MoReO$_{6}$ (P2$_{1}$/m), on the lattice of WMoO6 by PBE => mean distance to the nearest neighbour 1.822 Å, mean distance from the Re site to its 5 nearest neighbours 1.866 Å
BiIn2GaO6 (R3) by MACE-MPA-0 (machine-learned potential) => volume 13 Å³/atom
TaW6 (I4/mmm) by r2SCAN (remark: doubtful) => density of states within about 0.2 eV of the Fermi level 0.323 states/eV per atom
rhombohedral FeBiO$_{3}$, at 5 GPa by r2SCAN => lowest optical phonon at the zone centre (negative if imaginary) 90.47 cm⁻¹
Pb$_{6}$Rh$_{6}$Eu (Cmcm) by PBE+U => largest spin moment on one atom 6.730 μB
Sn$_{2}$HfGeO$_{8}$ (Cmm2) by LDA => electron effective mass 0.29 m_e
WNbSe$_{4}$ (P$\bar{6}$m2), -3.6% biaxial strain in the (0001) plane by PBE+D3(BJ) => volume 19 Å³/atom
rosiaite-type NiSb2O6 (P-31m) by LDA => magnetic moment 0.2 μB/atom
PdK$_{2}$H$_{4}$ (I4/mmm) by PBE => density of states within about 0.2 eV of the Fermi level 0.181 states/eV per atom
TiSnPb$_{2}$O$_{6}$ (Amm2) by LAK => calculated smallest direct gap 2.857 eV
Ta$_{2}$O$_{5}$ (Pmmn) by HSE06@PBE => calculated band gap 4.1 eV [experiment: Ta2O5 (phase not stated): band gap = 4.2 eV (300 K)]
PbAg2O2 (I41/amd) by PBEsol (remark: without LO-TO splitting) => highest zone-center phonon 520 cm-1
W$_{2}$Pb$_{6}$O$_{10}$Br$_{3}$Cl (Amm2), +2% uniaxial strain along [001], other dimensions held by HSE06@PBE => calculated band gap 3.6 eV
ordered TiS$_{0.5}$Se$_{1.5}$, isolated sheet, on the lattice of Sn2SSe3 by LDA => ionization potential 6.2 eV
KCsGe$_{2}$Cl$_{6}$ (P4/mmm), at 1.5 GPa by PBEsol+D3(BJ) => calculated smallest direct gap 0.228 eV
Sc$_{2}$O$_{2}$Te (I4/mmm) by MACE-MPA-0 (machine-learned potential) => volume 16 Å³/atom